- chalcopyrite-type BeSiP2: r²SCANh static dielectric constant ε0 9.4